Computed values

| Compound | System | Method | Remark | ΔE_seg(7→1), negative = favourable [eV] | Segregation energy from the seventh atomic layer to the third atomic layer (negative if favourable) [eV] | Segregation energy from the seventh atomic layer to the fifth atomic layer, negative if favourable [eV] |
|---|---|---|---|---|---|---|
| bare InP(001)(2×4) mixed-dimer surface | neutral Se atom on P's site, 2.77 nm² slab cell | RPBE//r2SCAN+rVV10 | r2SCAN+rVV10 missed its lab check; the reference's carrier lies at the surface, so it depends on that one's depth | -0.60 | -0.40 | -0.08 |